DFT results

Br6TiY (space group R3) by DFT (LDA) (remark: doubtful: it includes the strain energy of another functional's geometry) => mixing energy relative to YBr3 and TiBr3 in the R-3 structure 24.33 meV atom⁻¹